Calculated properties

With RPA@r2SCAN, we obtain for anatase-type SnO2 (I41/amd, no. 141) an E_f of -1.8 eV per atom. In the lab, SnO2 (tetragonal, P42/mnm) shows a formation enthalpy of -580.7 kJ/mol, or -2.006 eV/atom (298 K).

With WC, we obtain for TiNi3Al5 (Imm2, no. 44) a DOS near EF (about ±0.2 eV) of 0.586 states/eV per atom.

Calculations on Hf3Co2Ni3 (P-62m) with GGA-PBEsol yield a DOS near EF (about ±0.2 eV) of 0.675 states/eV per atom.

With evGW0@PBEsol, we obtain for C20H17ClN2O4 (P1) (at 8 GPa) a calculated minimum direct band gap of 5.053 eV.

Calculations on HfCrIr6 (P4/mmm, no. 123) with GGA-PBEsol yield a calculated bandgap energy of 0.0 eV.

With HISS, we obtain for Mo3Pd (Pm-3n, no. 223) a DOS near EF (about ±0.2 eV) of 0.652 states/eV per atom.

Calculations on monoclinic LaTaO4 with M06-SX yield a calculated bandgap energy of 5.6 eV.

With GGA-PBEsol, we obtain for RbAlBiH (R3m, no. 160) (remark: doubtful) a mh* (harmonic average over directions) of 0.115 m₀.

Calculations on Ti5Al11 (P4mm, no. 99) with GGA-PBEsol yield a DOS near EF (about ±0.4 eV) of 0.476 states/eV per atom.

With SevenNet-0 (machine-learned potential), we obtain for Nb6C5N (P-31m, no. 162) an E_f of -0.5 eV per atom.

Calculations on C14H12N2Se4 (P-1, no. 2) with r2SCAN+D3(BJ) yield a cell volume per atom of 11 Å3/atom.

With HSE, we obtain for CaAl2S4 (I422, no. 97) (uniaxial [100] strain of -0.8%) (remark: doubtful) a mh* (harmonic average over directions) of 1.031 m₀.